{"formula": "clean Mo(110)", "case": "MoOCl4 adsorbed on a full inhibitor layer of butanal (bound by butanal → C4H7O* + ½ H2; 5.9 per nm²), less one molecule per cell,, surface cell area 1.54 nm², p = 10 Pa", "xc": "transition-state theory on optB88-vdW//r2SCAN+rVV10", "remark": "not checked against measurements; it binds more strongly between the inhibitors; the adsorbed precursor is ionized, so this holds only at about one per cell; with estimated vibrations", "log10 of the equilibrium fractional coverage by the intact molecule at 400 °C, ignoring reactions": -0.3}
{"formula": "process e⁻ + SnCl3(OCH2CF3) → SnCl3 + OCH2CF3⁻ (dissociative attachment, gas phase)", "xc": "PBE0-D3(BJ)//ωB97X-D3(BJ)", "remark": "not checked against measurements", "thermodynamic threshold energy at 0 K [eV]": 0.59}
{"formula": "bare Si0.5Ge0.5(100), with buckled dimers (p(2×2)) versus amorphous Al2O3 with 7.2 OH per nm²", "case": "initial uptake of SiH2Cl2 with no inhibitor, p_precursor = 10 Pa", "xc": "transition-state theory on rev-vdW-DF2//r2SCAN+rVV10 (no better than guessing on published processes)", "remark": "this method missed its lab check on sticking probabilities; first steps on ideal surfaces, not a film's selectivity; one patch of a glass that a learned potential made; the limits are for a further step that takes 1 s or no time; the slab has a lower form; this approach missed its lab check on selectivity; uptake on Al2O3 may be too high; uptake on bare SiGe may be too low", "low end of the range for log10 of the rate of uptake on bare SiGe normalised to that on Al2O3 at 400 °C": -4.2, "low end of the range for log10 of the rate of uptake on bare SiGe normalised to that on Al2O3 at 500 °C": -5.2, "low end of the range for log10 of the rate of uptake on bare SiGe normalised to that on Al2O3 at 600 °C": -5.9, "upper limit of log10 uptake-rate selectivity for bare SiGe over Al2O3 at 400 °C": -2.8, "upper limit of log10 uptake-rate selectivity for bare SiGe over Al2O3 at 500 °C": -2.4, "upper limit of log10 uptake-rate selectivity for bare SiGe over Al2O3 at 600 °C": -2.1}
{"formula": "clean Ru(0001)", "case": "trimethylaluminium adsorbed, cell footprint 1.01 nm²", "xc": "r2SCAN+rVV10", "dipole moment change per cell upon adsorption (positive end outward = positive) [e Å]": 0.57, "ΔΦ_ads [eV]": -1.05, "zero-point energy correction to the adsorption energy [eV]": 0.01, "ΔS_ads^harm at 250 °C, 1 bar [J/(mol K)]": -210}
{"formula": "clean NiAl(110) slab", "case": "C atom (bonded to 3 H and Al; one of 2 alike) of intact adsorbed AlHMe2, 1.08 nm⁻² coverage", "xc": "r2SCAN ΔSCF on r2SCAN+rVV10 geometries", "remark": "its lab check passed, but had no case like this; partly dissociated, with a bond stretched by over 18%", "Fermi-referenced C 1s XPS binding energy calibrated to a single measured peak [eV]": 282.92}
{"formula": "bixbyite In2O3", "sg": "Ia-3, cubic", "case": "N interstitial (N(i)), q = +3", "xc": "r2SCAN meta-GGA", "mean Bader charge per atom for 2 O atoms lying 1.3 Å from the defect center [e]": -0.73, "mean Bader charge per atom for 2 O atoms lying 2.5 Å from the defect center [e]": -1.24, "net atomic charge from Bader analysis for one In atom 2.7 Å from the center of the defect [e]": 1.90, "mean Bader charge per atom for 3 In atoms lying 2.8 Å from the defect center [e]": 1.93, "mean Bader charge per atom for 2 O atoms lying 2.8 Å from the defect center [e]": -1.26, "mean Bader charge per atom for 2 In atoms lying 2.9 Å from the defect center [e]": 1.90}
{"formula": "Au boundary self-diffusion along the Σ5 (310)[001] symmetrical tilt GB in fcc Au", "xc": "r2SCAN meta-GGA", "remark": "this method missed its lab check", "total activation energy for diffusion along [001] [eV]": 0.43}
{"formula": "amorphous In-Ga-Zn oxide (In:Ga:Zn = 2:1:1)", "case": "Zn atom (bonded to 6 O at 1.95 to 2.44 Å), defect-free, quenched sample 2", "xc": "r2SCAN with semicore states", "remark": "such values missed their lab check; a learned potential made the glass", "⁶⁷Zn NQCC (C_Q) [MHz]": -27.4}
{"formula": "B2 YIn", "sg": "Pm-3m", "case": "r2SCAN structure", "xc": "r2SCAN with spin–orbit coupling + Boltzmann transport with a constant mean free path", "remark": "the same calculation in r2SCAN missed its lab check", "normal Hall coefficient at 295 K (low field, negative for n-type conduction) [×10⁻¹⁰ m³/C]": -6.16}
{"formula": "TiCl4 adsorbed on GaN(0001), with OH on three in four of the top Ga atoms and H2O on the rest", "case": "coverage 0.95 per nm², intact", "xc": "r2SCAN+rVV10", "remark": "not checked against measurements; partly dissociated, with a bond stretched by over 18%; the slab has an unscreened polarization field; the surface is metastable, as it has a lower form; a bond of the surface opens", "E_slab+ads − E_slab − E_ads,free [eV]": -1.51}
{"formula": "Si0.5Ge0.5(100)-(2×1), with one H on each dimer atom", "case": "surface Ge atom (bonded to H and 2 Ge, and to C of the adsorbate; 0.1 Å above the adsorbate-free surface's top heavy atom) beside reacted CF2 (inserted into a surface Ge-Si bond), coverage 0.82 per nm²", "xc": "r2SCAN on r2SCAN+rVV10 geometries", "remark": "one random arrangement of the alloy; other products may be lower", "Ge Bader charge (ground state) [e]": 0.64, "Bader charge of Ge with the core hole (hole charge included) [e]": 0.41}
{"formula": "gaseous NbF5(CO)", "case": "name: carbonylpentafluoroniobium", "xc": "B2GP-PLYP-D3(BJ)//ωB97X-D3(BJ)", "remark": "not checked against measurements; an electronic state is unsure", "ionisation energy (vertical) [eV]": 14.71}
{"formula": "detachment of acac from SiH in SiHOC(CH3)(CHC(CH3)(O))* on Ir(211), with both fragments remaining adsorbed", "case": "acac: acetylacetonate", "xc": "RPBE//rev-vdW-DF2", "ETS − EIS, with the adsorbed reactant as initial state [eV]": 0.51}
{"formula": "amorphous InGaZnO4 (cooled at 270 K/ps)", "case": "H atom (of a hydroxyl; nearest O at 0.983 and 1.98 Å; its O has In at 2.19 Å (which has 6 O), In at 2.19 Å (6 O), In at 2.42 Å (3 O)) at interstitial H (charge -1; as a hydroxyl; nearest metals In at 2.6 Å, In at 2.7 Å, Ga at 2.8 Å, In at 2.8 Å and In at 3.0 Å)", "xc": "r2SCAN meta-GGA", "remark": "such values missed their lab check, which had only other elements; a learned potential made the glass; metals trap two of the electrons, and in HSE06 such forms are almost never as stable as charge +1; includes a lasting rearrangement of the glass", "electric quadrupole coupling constant C_Q of the ²H nucleus [MHz]": 0.244, "EFG asymmetry parameter η": 0.04}
{"formula": "Al(CH3)2ClF adsorbed on Al-terminated RuAl(100)", "xc": "rev-vdW-DF2", "remark": "this method missed its lab check", "formation energy (reference states: Al(s), CH4(g), HCl(g), HF(g), H2(g)) [eV]": -3.89}
{"formula": "NbSi2", "sg": "P6_222, hexagonal", "case": "random distribution of niobium vacancies, Nb-site fraction 17%, overall site fraction 5.8/100, no phonons, direction-averaged", "xc": "LDA + Kubo-Greenwood on PBEsol geometries", "remark": "not checked against measurements", "ρ0 [μΩ cm]": 205, "specific residual resistivity of the defects ρ0/c [μΩ cm per % of sites]": 35}